Task: estimate the DFT (r2SCAN) result for ZnPd2AuO6 (Cmmm).
Answer: absolute local spin moment on Pd including SOC 0.22 μB